Formula; Case; Functional; Least positive Hirshfeld charge on one Cl atom [e]; Most positive Hirshfeld charge on one Cl atom [e]; Lowest Hirshfeld spin population on one Cl atom; Highest Hirshfeld spin population on one Cl atom
gaseous TiCl4(NCMe)⁻; doublet, in loosely held pieces, anion of: (acetonitrile)tetrachlorotitanium; ωB97X-D3(BJ); -0.30; -0.29; 0.02; 0.03